We ran LDA on monoclinic Mo2CoPtSi8 in P2/m, No. 10 and found that its average nearest-neighbor distance around Mo (CN = 8) is 2.553 Å.